Computed values

half-Heusler ErNiSb in F-43m, (110) surface, 6.6 Å film by DFT (PBEsol) -> density of states within about 0.2 eV of the Fermi energy 2.828 states/eV per atom, spin polarisation of the electronic states near the Fermi level -81.72 %, max. atomic spin moment ms 2.643 μB
NiAs-type PdTe, (10-10)-oriented surface, 7.2-Å-thick slab by rev-vdW-DF2 -> density of states within about 0.2 eV of the Fermi energy 0.588 states/eV per atom
NiAuSnSb, (11-20) film, about 10 Å thick (on the ordered crystal's own axes) by rev-vdW-DF2 -> density of states within about 0.2 eV of the Fermi energy 0.532 states/eV per atom
Co2Ni in I4/mmm by DFT (PBEsol) -> density of states within about 0.2 eV of the Fermi energy 1.113 states/eV per atom, average electron speed at the Fermi level 3.101 10⁵ m/s, spin polarisation of the electronic states near the Fermi level -71.89 %, max. atomic spin moment ms 1.655 μB
intermetallic TaNiGa in I4mm, tetragonal by hybrid DFT (HSE06) -> density of states within about 0.2 eV of the Fermi energy 0.371 states/eV per atom, average electron speed at the Fermi level 6.533 10⁵ m/s
intermetallic SrZrPt2, (110)-oriented slab, ≈10-Å-thick layer with the outermost Sr substituted by La, indices in the ordered crystal's lattice basis by DFT (PBEsol) -> density of states within about 0.2 eV of the Fermi energy 0.570 states/eV per atom
AgBrCl in P21/m, monoclinic, 2D sheet, 2 ML by HSE12s+SOC -> density of states within about 0.2 eV of the Fermi energy 0.561 states/eV per atom
intermetallic HfPt3Pd4 in Immm, orthorhombic, (010)-oriented surface, 4.0-Å-thick slab by rev-vdW-DF2 (remark: doubtful) -> density of states within about 0.2 eV of the Fermi energy 1.058 states/eV per atom
intermetallic Zr6MoAg in C2/m, monoclinic by DFT (r2SCAN) -> density of states within about 0.2 eV of the Fermi energy 0.997 states/eV per atom
intermetallic Cu2InSn in Pmmn, orthorhombic, (001)-oriented surface, 7.1-Å-thick slab by DFT (r2SCAN) (remark: doubtful) -> density of states within about 0.2 eV of the Fermi energy 0.360 states/eV per atom
barium palladium antimonide (BaPd2Sb2), (100)-oriented slab, thickness ~7 Å, Cu replacing the outermost Pd atoms by hybrid DFT (HSE06) (remark: doubtful) -> density of states within about 0.2 eV of the Fermi energy 0.384 states/eV per atom
lanthanum rhodium palladium germanide (La2RhPdGe4) in Amm2, orthorhombic, (110)-oriented surface, 6.2-Å-thick slab by HISS -> density of states within about 0.2 eV of the Fermi energy 0.320 states/eV per atom
Ti4CN3 in P2/c, monoclinic, (010)-oriented surface, 12.0-Å-thick slab by hybrid DFT (HSE06) -> density of states within about 0.2 eV of the Fermi energy 0.276 states/eV per atom
MoCo2Ni in I-4m2, (100) surface, 5.3 Å film by hybrid DFT (HSE06) -> density of states within about 0.2 eV of the Fermi energy 0.263 states/eV per atom, spin polarisation of the electronic states near the Fermi level -25.89 %, max. atomic spin moment ms 2.170 μB
Au3Ag4, (001) film, about 12 Å thick, with Cd for the outermost Ag by hybrid DFT (HSE06) -> density of states within about 0.2 eV of the Fermi energy 0.265 states/eV per atom
uranium copper silicide (UCu2Si2) in I4/mmm, tetragonal, (100)-oriented surface, 3.9-Å-thick slab by DFT-LDA -> density of states within about 0.2 eV of the Fermi energy 1.974 states/eV per atom, spin polarisation of the electronic states near the Fermi level 76.09 %